{"formula": "ZrSeTe", "case": "neutral antisite Te on the Se sublattice (Te_Se) in a sheet, 48-atom simulation cell, with respect to the elemental phases", "xc": "DFT (LDA)", "remark": "doubtful: it includes the strain energy of another functional's geometry", "defect formation energy [eV]": 0.78}
{"formula": "Zr₂Ti₂GeSi", "sg": "#99", "xc": "DFT-HSE06", "electronic density of states near the Fermi level (within about 0.4 eV) [states/eV per atom]": 0.622}
{"formula": "Mg₃Hf₂", "sg": "#166", "case": "Ti on the Hf site (Ti_Hf), 1 of 14 replaced", "xc": "r2SCAN+SOC", "electronic density of states near the Fermi level (within about 0.4 eV) [states/eV per atom]": 0.602}
{"formula": "WMo₂Ge₄Si₂(110)", "sg": "#42", "case": "8.0 Å thick film", "xc": "N12", "remark": "doubtful: it includes the strain energy of another functional's geometry", "γ_surf [J/m2]": 2.36}
{"formula": "Sr₂Cu₄GaSn₃", "sg": "#115", "case": "neutral interstitial Xe (Xeᵢ), 30-atom simulation cell, with respect to the elemental phases", "xc": "MS-B86bl", "remark": "doubtful: it includes the strain energy of another functional's geometry", "defect formation energy [eV]": 5.83}
{"formula": "RaCa₂As₂", "sg": "#164", "xc": "DFT-PBEsol", "min. optical phonon freq. at Γ (imag. as negative) [1/cm]": 63.37}
{"formula": "Y₃ScIn₄(110)", "sg": "#123", "case": "12.9 Å thick film", "xc": "rMS-RPBEl", "remark": "doubtful: it includes the strain energy of another functional's geometry", "γ_surf [J/m2]": 0.89}
{"formula": "ZrRhGa", "sg": "#189", "xc": "HSEsol", "remark": "doubtful: the cell's symmetry or starting geometry may have kept it from a lower structure", "electronic density of states near the Fermi level (within about 0.4 eV) [states/eV per atom]": 0.417}